Computed values

MnNi2Cu in Cmmm (uniaxial strain ∥ [100]: +1%, transverse dimensions constant) was studied in PET-OMat-S (machine-learned potential) (remark: doubtful: it relaxed to a cell whose proportions differ from the given one's by over 8%), where its strain energy equals 0.961 meV atom⁻¹ and its σ_uniaxial (tensile > 0) equals 2.591 GPa.
MgPbS2 in Pmmn (+1% uniaxial deformation along [100]) was studied in MACE-MPA-0 (machine-learned potential), where its strain energy equals 0.565 meV atom⁻¹ and its σ_uniaxial (tensile > 0) equals 0.797 GPa.